Computed values

LAK on r²SCAN geometries run on amorphous In-Ga-Zn oxide (In:Ga:Zn = 3:2:1), O atom (bonded to 2 In and 2 Ga; 2.75 Å from the defect) at an O vacancy (charge 0; the missing O was bonded to 1 In and 2 Ga; nearest metals Ga at 1.5 Å, In at 1.9 Å, Ga at 2.2 Å, Ga at 3.4 Å and Ga at 3.5 Å) (remark: such values missed their lab check; a learned potential made the glass) finished: electric quadrupole coupling constant C_Q of the O-17 nucleus = 3.16 MHz
DFT-r2SCAN run on amorphous In-Ga oxide (In:Ga = 1:5), O atom (bonded to 3 Ga; 2.53 Å from the defect) at an O vacancy holding one H (charge -1; as H on metal; the missing O was bonded to 1 In and 2 Ga; nearest metals Ga at 1.3 Å, Ga at 2.0 Å, In at 2.2 Å, Ga at 3.5 Å and Ga at 3.6 Å) (remark: such values missed their lab check; a learned potential made the glass; metals trap two of the electrons, and in HSE06 such forms are almost never as stable as charge +1) finished: electric quadrupole coupling constant C_Q of the O-17 nucleus = 4.45 MHz, EFG asymmetry parameter η = 0.74
HSE06 on r²SCAN geometries run on a-InGaZnO (In:Ga:Zn = 2:3:1), O atom (bonded to 3 Ga; to 3 Ga and 1 Zn without the defect; 3.39 Å from the defect) at interstitial H (charge -1; as a hydroxyl; nearest metals In at 2.6 Å, Ga at 2.6 Å, In at 2.7 Å, Ga at 2.8 Å and In at 2.8 Å) (remark: such values missed their lab check; a learned potential made the glass; metals trap two of the electrons, and in HSE06 such forms are almost never as stable as charge +1; includes a lasting rearrangement of the glass) finished: electric quadrupole coupling constant C_Q of the O-17 nucleus = 4.85 MHz
LAK on r²SCAN geometries run on In-Ga-O in the amorphous phase (In:Ga at. ratio 3:1), O atom (bonded to 2 In and 1 Ga at 1.85 to 2.25 Å), melt-quench model no. 8, without defects (remark: such values missed their lab check; a learned potential made the glass) finished: electric quadrupole coupling constant C_Q of the O-17 nucleus = -2.82 MHz
r²SCAN with semicore states run on In-Ga-O in the amorphous phase (In:Ga at. ratio 1:1), O atom (bonded to 2 In and 1 Ga at 1.93 to 2.12 Å), melt-quench model no. 5, without defects (remark: such values missed their lab check; a learned potential made the glass) finished: electric quadrupole coupling constant C_Q of the O-17 nucleus = 2.51 MHz
DFT-r2SCAN run on Ga-Zn-O in the amorphous phase (Ga:Zn at. ratio 5:1), O atom (bonded to 3 Ga; 3.32 Å from the defect) at an O vacancy (charge 0; the missing O was bonded to 3 Ga; nearest metals Ga at 1.5 Å, Ga at 1.7 Å, Ga at 2.4 Å, Ga at 3.1 Å and Ga at 3.4 Å) (remark: such values missed their lab check; a learned potential made the glass) finished: electric quadrupole coupling constant C_Q of the O-17 nucleus = 6.73 MHz, EFG asymmetry parameter η = 0.30
LAK on r²SCAN geometries run on In-Zn-O in the amorphous phase (In:Zn at. ratio 1:3), O atom (bonded to 3 In and 1 Zn at 2.09 to 2.21 Å), melt-quench model no. 7, without defects (remark: such values missed their lab check; a learned potential made the glass) finished: electric quadrupole coupling constant C_Q of the O-17 nucleus = 2.57 MHz
LAK on r²SCAN geometries run on In-Zn-O in the amorphous phase (In:Zn at. ratio 1:1), O atom (bonded to 1 In and 2 Zn at 1.90 to 2.13 Å), melt-quench model no. 6, without defects (remark: such values missed their lab check; a learned potential made the glass) finished: electric quadrupole coupling constant C_Q of the O-17 nucleus = 1.81 MHz
r²SCAN with semicore states run on amorphous In-Ga-Zn oxide (In:Ga:Zn = 1:3:6), O atom (bonded to 1 In, 1 Ga and 1 Zn at 1.82 to 2.12 Å) (the higher in coupling of 2 such), defect-free, quenched sample 8 (remark: such values missed their lab check; a learned potential made the glass) finished: electric quadrupole coupling constant C_Q of the O-17 nucleus = 3.95 MHz
LAK on r²SCAN geometries run on a-InGaZnO (In:Ga:Zn = 5:1:3), O atom (bonded to 4 In; 3.85 Å from the defect) at interstitial H (charge +1; as a hydroxyl; nearest metals In at 2.5 Å, In at 2.6 Å, Zn at 2.6 Å, In at 2.7 Å and Zn at 2.7 Å) (remark: such values missed their lab check; a learned potential made the glass) finished: electric quadrupole coupling constant C_Q of the O-17 nucleus = 1.79 MHz
LAK on r²SCAN geometries run on amorphous Ga-Zn oxide (Ga:Zn = 2:1), O atom (bonded to 1 Ga and 2 Zn; 3.39 Å from the defect) at interstitial H (charge -1; as H on metal; nearest metals Zn at 1.7 Å, Ga at 1.7 Å, Ga at 2.8 Å, Ga at 3.0 Å and Ga at 3.4 Å) (remark: such values missed their lab check; a learned potential made the glass; usually not the lowest form at this charge) finished: electric quadrupole coupling constant C_Q of the O-17 nucleus = 5.01 MHz
LAK on r²SCAN geometries run on a-InGaZnO (In:Ga:Zn = 1:4:1), O atom (bonded to 1 In and 2 Ga; 2.96 Å from the defect) at an O vacancy holding two H (charge +2; as one H on metal and a hydroxyl; the missing O was bonded to 3 Ga; nearest metals Ga at 1.5 Å, Zn at 2.9 Å, Ga at 3.0 Å, Ga at 3.0 Å and Ga at 3.0 Å) (remark: such values missed their lab check; a learned potential made the glass; includes a lasting rearrangement of the glass) finished: electric quadrupole coupling constant C_Q of the O-17 nucleus = 3.16 MHz
LAK on r²SCAN geometries run on In-Ga-O in the amorphous phase (In:Ga at. ratio 1:2), O atom (bonded to 1 In and 2 Ga; 3.45 Å from the defect) at an O vacancy (charge 0; the missing O was bonded to 1 In and 2 Ga; nearest metals In at 1.6 Å, Ga at 1.7 Å, Ga at 2.4 Å, Ga at 3.2 Å and Ga at 3.7 Å) (remark: such values missed their lab check; a learned potential made the glass) finished: electric quadrupole coupling constant C_Q of the O-17 nucleus = 5.01 MHz
LAK on r²SCAN geometries run on amorphous Ga-Zn oxide (Ga:Zn = 1:2), O atom (bonded to 4 Zn; 2.47 Å from the defect) at an O vacancy (charge +2; the missing O was bonded to 1 Ga and 2 Zn; nearest metals Zn at 2.0 Å, Ga at 2.0 Å, Zn at 2.2 Å, Ga at 3.2 Å and Zn at 3.2 Å) (remark: such values missed their lab check; a learned potential made the glass; includes a lasting rearrangement of the glass) finished: electric quadrupole coupling constant C_Q of the O-17 nucleus = 4.08 MHz
DFT-r2SCAN run on In-Zn-O in the amorphous phase (In:Zn at. ratio 5:1), O atom (bonded to 3 In; 2.24 Å from the defect) at an O vacancy (charge +2; the missing O was bonded to 3 In; nearest metals In at 2.5 Å, In at 2.6 Å, In at 2.6 Å, In at 3.4 Å and In at 3.4 Å) (remark: such values missed their lab check; a learned potential made the glass; the sign means little, as η is near 1) finished: electric quadrupole coupling constant C_Q of the O-17 nucleus = 2.63 MHz, EFG asymmetry parameter η = 0.95
DFT-r2SCAN run on Ga-Zn-O in the amorphous phase (Ga:Zn at. ratio 1:1), O atom (bonded to 2 Ga and 1 Zn; 3.94 Å from the defect) at an O vacancy (charge +2; the missing O was bonded to 2 Ga and 2 Zn; nearest metals Ga at 2.2 Å, Zn at 2.4 Å, Zn at 2.5 Å, Ga at 2.6 Å and Ga at 3.2 Å) (remark: such values missed their lab check; a learned potential made the glass) finished: electric quadrupole coupling constant C_Q of the O-17 nucleus = 5.19 MHz, EFG asymmetry parameter η = 0.23
DFT-r2SCAN run on amorphous In-Ga oxide (In:Ga = 2:1), O atom (bonded to 3 In and 1 Ga; 3.67 Å from the defect) at an O vacancy holding one H (charge +1; as H on metal; the missing O was bonded to 4 In; nearest metals In at 2.2 Å, In at 2.2 Å, In at 2.4 Å, In at 2.6 Å and In at 3.6 Å) (remark: such values missed their lab check; a learned potential made the glass) finished: electric quadrupole coupling constant C_Q of the O-17 nucleus = -1.44 MHz, EFG asymmetry parameter η = 0.44
HSE06 on r²SCAN geometries run on In-Zn-O in the amorphous phase (In:Zn at. ratio 2:1), O atom (bonded to 3 In and 1 Zn; 3.95 Å from the defect) at an O vacancy (charge 0; the missing O was bonded to 3 In; nearest metals In at 1.6 Å, In at 2.0 Å, In at 2.1 Å, Zn at 3.6 Å and Zn at 3.6 Å) (remark: such values missed their lab check; a learned potential made the glass) finished: electric quadrupole coupling constant C_Q of the O-17 nucleus = 5.56 MHz
DFT-r2SCAN run on amorphous phase of InGaZnO4 (270 K/ps quench), O atom (bonded to 2 In, 1 Ga and 1 Zn; to 1 In, 1 Ga and 1 Zn without the defect; 3.67 Å from the defect) at an O vacancy with one H 3.5 Å away (charge -1; as H on metal; the missing O was bonded to 1 In and 3 Zn; the metals nearest to the vacant site are In at 1.6 Å, In at 1.8 Å, Zn at 2.0 Å, Zn at 3.6 Å and In at 3.9 Å) (remark: such values missed their lab check; a learned potential made the glass; metals trap two of the electrons, and in HSE06 such forms are almost never as stable as charge +1; includes a lasting rearrangement of the glass) finished: electric quadrupole coupling constant C_Q of the O-17 nucleus = 4.10 MHz, EFG asymmetry parameter η = 0.24
r²SCAN with semicore states run on Ga-Zn-O in the amorphous phase (Ga:Zn at. ratio 1:5), O atom (bonded to 1 Ga and 3 Zn at 1.84 to 2.15 Å), melt-quench model no. 4, without defects (remark: such values missed their lab check; a learned potential made the glass) finished: electric quadrupole coupling constant C_Q of the O-17 nucleus = -2.73 MHz
LAK on r²SCAN geometries run on amorphous In-Ga-Zn oxide (In:Ga:Zn = 4:1:1), O atom (bonded to 1 In, 1 Ga and 2 Zn; 2.85 Å from the defect) at an O vacancy (charge 0; the missing O was bonded to 3 In and 1 Zn; nearest metals In at 1.9 Å, In at 2.2 Å, Zn at 2.5 Å, In at 2.6 Å and Ga at 3.2 Å) (remark: such values missed their lab check; a learned potential made the glass) finished: electric quadrupole coupling constant C_Q of the O-17 nucleus = 3.92 MHz
LAK on r²SCAN geometries run on amorphous In-Zn oxide (In:Zn = 1:2), O atom (bonded to 2 In and 2 Zn at 1.94 to 2.49 Å), defect-free, quenched sample 3 (remark: such values missed their lab check; a learned potential made the glass; the sign means little, as η is near 1) finished: electric quadrupole coupling constant C_Q of the O-17 nucleus = 1.22 MHz
DFT-r2SCAN run on a-InGaZnO (In:Ga:Zn = 1:1:2), O atom (bonded to 1 In, 1 Ga and 2 Zn; 2.75 Å from the defect) at an O vacancy holding two H (charge 0; as two H on metals; the missing O was bonded to 2 In and 2 Zn; nearest metals Zn at 1.8 Å, In at 2.2 Å, In at 2.4 Å, Zn at 2.6 Å and Ga at 3.3 Å) (remark: such values missed their lab check; a learned potential made the glass) finished: electric quadrupole coupling constant C_Q of the O-17 nucleus = 1.86 MHz, EFG asymmetry parameter η = 0.82
HSE06 on r²SCAN geometries run on a-InGaZnO (In:Ga:Zn = 3:1:1), O atom (bonded to 4 In; 2.99 Å from the defect) at an O vacancy holding one H (charge +1; as H on metal; the missing O was bonded to 3 In and 1 Zn; nearest metals In at 2.1 Å, In at 2.2 Å, Zn at 2.2 Å, In at 2.4 Å and Ga at 2.9 Å) (remark: such values missed their lab check; a learned potential made the glass) finished: electric quadrupole coupling constant C_Q of the O-17 nucleus = 3.79 MHz
DFT-r2SCAN run on amorphous In-Ga-Zn oxide (In:Ga:Zn = 2:1:1), O atom (bonded to 1 In and 2 Ga; 3.51 Å from the defect) at an O vacancy with one H 2.6 Å away (charge -1; as H on metal; the missing O was bonded to 1 In, 1 Ga and 2 Zn; the metals nearest to the vacant site are Ga at 1.6 Å, In at 1.7 Å, Zn at 2.2 Å, Zn at 2.3 Å and Zn at 3.6 Å) (remark: such values missed their lab check; a learned potential made the glass; metals trap two of the electrons, and in HSE06 such forms are almost never as stable as charge +1) finished: electric quadrupole coupling constant C_Q of the O-17 nucleus = 4.30 MHz, EFG asymmetry parameter η = 0.76
LAK on r²SCAN geometries run on a-InGaZnO (In:Ga:Zn = 10:1:1), O atom (bonded to 3 In and 1 Ga; 2.75 Å from the defect) at an O vacancy with one H 2.6 Å away (charge -1; as H on metal; the missing O was bonded to 3 In; the metals nearest to the vacant site are In at 1.9 Å, In at 2.2 Å, In at 2.3 Å, In at 2.9 Å and Zn at 3.2 Å) (remark: such values missed their lab check; a learned potential made the glass; it may ionize in a larger cell; metals trap two of the electrons, and in HSE06 such forms are almost never as stable as charge +1) finished: electric quadrupole coupling constant C_Q of the O-17 nucleus = 2.84 MHz
HSE06 on r²SCAN geometries run on a-InGaZnO (In:Ga:Zn = 1:2:1), O atom (bonded to 1 In, 1 Ga and 1 Zn; 3.22 Å from the defect) at interstitial H (charge -1; as H on metal; nearest metals Ga at 1.6 Å, Ga at 2.7 Å, Zn at 2.7 Å, Zn at 3.0 Å and Zn at 3.3 Å) (remark: such values missed their lab check; a learned potential made the glass; usually not the lowest form at this charge; the sign means little, as η is near 1) finished: electric quadrupole coupling constant C_Q of the O-17 nucleus = 5.43 MHz